Simulation summary

r2SCAN+rVV10 run on NaHfON in R3m finished: calculated energy band gap = 3.89 eV
hybrid DFT (HSE06) run on KN3 in R-3m finished: calculated energy band gap = 5.42 eV
hybrid DFT (HSE06) run on Ba2NI in P-3m1 finished: calculated smallest direct gap = 2.27 eV
r2SCAN0 run on elpasolite Cs2KScCl6 in Fm-3m finished: calculated smallest direct gap = 6.78 eV, density = 2.88 g/cm³, E_hull (compound itself excluded from the hull) = -19 meV/atom